First-principles data

crystal & symmetry & system & functional & remark & result \\
\hline
MgSn3 & Pm-3m & - & SCAN & doubtful & electronic DOS in a window of about ±0.2 eV centered on the Fermi energy 0.451 states/eV per atom; mean Fermi speed 8.476 10⁵ m/s \\
hexagonal close-packed Pd & - & - & MS2 & - & electronic DOS in a window of about ±0.2 eV centered on the Fermi energy 1.978 states/eV per atom; mean Fermi speed 2.955 10⁵ m/s \\
Ti$_{4}$MoCu$_{3}$ & P4mm, #99 & - & HSE06 hybrid DFT & - & electronic DOS in a window of about ±0.2 eV centered on the Fermi energy 0.608 states/eV per atom; isotropic shear modulus μ (Hill approximation) 51.85 GPa; VRH Young's modulus 138.9 GPa; elastic modulus C$_{11}$ 225.8 GPa; elastic modulus C$_{12}$ 90.63 GPa; elastic modulus C$_{13}$ 117.9 GPa \\
Hf$_{2}$Si & I4/mcm, #140 & - & HSEsol & - & electronic DOS in a window of about ±0.2 eV centered on the Fermi energy 0.333 states/eV per atom \\
Ti$_{2}$TaMo$_{2}$ & R$\bar{3}$m, #166 & - & DFT-LDA & - & electronic DOS in a window of about ±0.2 eV centered on the Fermi energy 1.174 states/eV per atom \\
Ir & I4/mmm, #139 & - & r2SCAN meta-GGA & - & electronic DOS in a window of about ±0.2 eV centered on the Fermi energy 1.079 states/eV per atom; mean Fermi speed 7.209 10⁵ m/s \\
Ta$_{2}$GaC & R3m, #160 & - & rev-vdW-DF2 & - & electronic DOS in a window of about ±0.2 eV centered on the Fermi energy 0.350 states/eV per atom; mean Fermi speed 5.459 10⁵ m/s \\
ordered Ta$_{2}$Ge$_{0.5}$Si$_{0.5}$N & P$\bar{6}$m2, #187 & keeping the V$_{4}$GeSiN$_{2}$ lattice & WC & - & electronic DOS in a window of about ±0.2 eV centered on the Fermi energy 0.503 states/eV per atom \\
TaNb$_{3}$AsN$_{3}$ & Pmm2, #25 & - & LAK & - & electronic DOS in a window of about ±0.2 eV centered on the Fermi energy 0.388 states/eV per atom \\
ordered IrIn$_{0.2}$Al$_{0.8}$ & P4/mmm, #123 & - & BEEF-vdW & - & electronic DOS in a window of about ±0.2 eV centered on the Fermi energy 0.251 states/eV per atom \\
MoNi$_{2}$Zn & P4/mmm, #123 & - & vdW-DF-cx & - & electronic DOS in a window of about ±0.2 eV centered on the Fermi energy 0.723 states/eV per atom; mean Fermi speed 3.489 10⁵ m/s \\
CaMgIn & P4/nmm & at 1 GPa & vdW-DF-cx & - & electronic DOS in a window of about ±0.2 eV centered on the Fermi energy 0.447 states/eV per atom \\
TiPdAu & I4mm, #107 & - & HSEsol & - & electronic DOS in a window of about ±0.2 eV centered on the Fermi energy 0.329 states/eV per atom; mean Fermi speed 5.311 10⁵ m/s; isotropic shear modulus μ (Hill approximation) 63.54 GPa; VRH Young's modulus 172.1 GPa; elastic modulus C$_{11}$ 233.3 GPa; elastic modulus C$_{12}$ 201.1 GPa \\
CaPdAg & Imma, #74 & - & r2SCAN+rVV10+SOC & - & electronic DOS in a window of about ±0.2 eV centered on the Fermi energy 0.315 states/eV per atom \\
Ti$_{5}$Mo$_{3}$ & Cmmm, #65 & - & r2SCAN meta-GGA & - & electronic DOS in a window of about ±0.2 eV centered on the Fermi energy 1.219 states/eV per atom \\
MgTi$_{4}$AlC$_{2}$ & P$\bar{6}$m2, #187 & keeping the MgV$_{4}$AlC$_{2}$ lattice & r2SCAN meta-GGA & - & electronic DOS in a window of about ±0.2 eV centered on the Fermi energy 0.547 states/eV per atom \\
YRu$_{2}$RhB$_{2}$ & Cmmm, #65 & - & r2SCAN meta-GGA & - & electronic DOS in a window of about ±0.2 eV centered on the Fermi energy 0.507 states/eV per atom; isotropically averaged Drude plasma energy 4.413 eV; ρ$_{0λ}$ averaged over transport directions 11.71 10⁻¹⁶ Ω m² \\
black P & - & - & optB88-vdW & - & electronic DOS in a window of about ±0.2 eV centered on the Fermi energy 0.018 states/eV per atom \\
W4Nb3Mo & Cm & +1.5% biaxial strain in the (001) plane & HISS+SOC & - & electronic DOS in a window of about ±0.2 eV centered on the Fermi energy 0.424 states/eV per atom; ΔE vs. the undeformed cell 8.612 meV/atom; average in-plane stress (tensile positive) 5.703 GPa \\
B1 InN & - & under +6.75% shear between [110] and [001] & DFT-LDA & - & electronic DOS in a window of about ±0.2 eV centered on the Fermi energy 0.029 states/eV per atom \\
SrCu & R$\bar{3}$m, #166 & - & MS1 & - & electronic DOS in a window of about ±0.2 eV centered on the Fermi energy 0.560 states/eV per atom \\
VRh3 & Pm-3m & -0.75% uniaxial strain along [111] & r2SCAN meta-GGA & - & electronic DOS in a window of about ±0.2 eV centered on the Fermi energy 0.550 states/eV per atom; mean Fermi speed 5.141 10⁵ m/s; ΔE vs. the undeformed cell 1.212 meV/atom; tension-positive uniaxial stress -3.881 GPa \\
TaV$_{2}$Ru & F$\bar{4}$3m, #216 & - & rMS-RPBEl & - & electronic DOS in a window of about ±0.2 eV centered on the Fermi energy 0.652 states/eV per atom; mean Fermi speed 4.404 10⁵ m/s \\
TiRhPdCu & Pmmm, #47 & keeping the ZrRhPdCu lattice & DFT (PBEsol) & - & electronic DOS in a window of about ±0.2 eV centered on the Fermi energy 0.324 states/eV per atom; mean Fermi speed 2.860 10⁵ m/s; isotropically averaged Drude plasma energy 2.523 eV; ρ$_{0λ}$ averaged over transport directions 35.06 10⁻¹⁶ Ω m² \\
TiPdAl & P$\bar{6}$2m, #189 & - & DFT (PBEsol) & - & electronic DOS in a window of about ±0.2 eV centered on the Fermi energy 0.747 states/eV per atom; isotropic shear modulus μ (Hill approximation) 49.35 GPa; VRH Young's modulus 132.7 GPa; elastic modulus C$_{11}$ 247.5 GPa; elastic modulus C$_{12}$ 113.4 GPa; elastic modulus C$_{13}$ 130.3 GPa \\
MoNbCSn & P$\bar{3}$m1, #164 & - & HSE06 hybrid DFT & - & electronic DOS in a window of about ±0.2 eV centered on the Fermi energy 0.445 states/eV per atom \\
ZnNi$_{2}$Cu$_{3}$ & P6/mmm, #191 & - & HSE06 hybrid DFT & doubtful: the k-mesh, or the interpolation on it, may be too coarse & electronic DOS in a window of about ±0.2 eV centered on the Fermi energy 0.307 states/eV per atom \\
In$_{2}$Al$_{2}$N$_{3}$Sb & Pm, #6 & +3% biaxial strain in (100), no Poisson relaxation & r2SCAN meta-GGA & - & electronic DOS in a window of about ±0.2 eV centered on the Fermi energy 0.113 states/eV per atom; ΔE vs. the undeformed cell 22.18 meV/atom; average in-plane stress (tensile positive) 6.654 GPa \\
AlB$_{3}$As$_{4}$ & R3m, #160 & - & GFN1-xTB (tight binding) & - & electronic DOS in a window of about ±0.2 eV centered on the Fermi energy 0.046 states/eV per atom \\
ScZrRuCo & F$\bar{4}$3m, #216 & keeping the ScZrRuIr lattice & WC & - & electronic DOS in a window of about ±0.2 eV centered on the Fermi energy 0.458 states/eV per atom; spin polarization P close to the Fermi level 31.10 %; maximum atom-resolved spin moment 0.398 μ_B \\
Hf$_{3}$Zn$_{2}$In & P4/mmm, #123 & - & rSCAN & - & electronic DOS in a window of about ±0.2 eV centered on the Fermi energy 0.729 states/eV per atom \\
Cr$_{4}$C$_{5}$ & I4/m, #87 & - & DFT (PBEsol) & - & electronic DOS in a window of about ±0.2 eV centered on the Fermi energy 0.787 states/eV per atom; isotropic shear modulus μ (Hill approximation) 88.68 GPa; VRH Young's modulus 241.5 GPa; elastic modulus C$_{11}$ 380.8 GPa; elastic modulus C$_{12}$ 313.0 GPa; elastic modulus C$_{13}$ 151.0 GPa \\